Computed values

Crystal  Symmetry  Theory  Remark  Transverse sound velocity vt of the polycrystalline aggregate [km s⁻¹]  Debye temperature from elastic constants [K]
orthorhombic Pt4Ti4Ge3Si  Pmm2, no. 25  PBEsol  -  2.601  336.8
SnPbC3Si3  Pm  HSE12s  -  2.637  346.8
orthorhombic Sc2S2Se  Immm, no. 71  PBEsol  -  3.208  378.1
Mg2Ge2P3As  C2  PBEsol  -  2.941  346.4
monoclinic Na2BeI3Br  Cm, no. 8  PBEsol  -  1.115  114.4
tetragonal Zn4AgLiAu6  I4/mmm, no. 139  PET-OMAD-S (machine-learned potential)  doubtful: it relaxed to a cell whose proportions differ from the given one's by over 8%  1.284  173.8
Y2In2SeS5  P1  SevenNet-0 (machine-learned potential)  -  1.981  227.8
monoclinic Ga2InCd3Sb3S3  Cm, no. 8  MACE-MPA-0 (machine-learned potential)  -  1.897  205.8
rhombohedral AuCoFe3Ti  R3m, no. 160  EAM (force field)  -  2.743  387.0
tetragonal Ti2PbSnO6  I4mm, no. 107  PET-OMAD-S+D3(BJ) (machine-learned potential)  doubtful: it relaxed to a cell whose proportions differ from the given one's by over 8%  2.832  408.3
trigonal C2NbMo3  P-3m1, no. 164  PBEsol  -  4.162  592.0
tetragonal In2Zn2FePdTi2  P-4m2, no. 115  PBEsol  -  1.948  263.4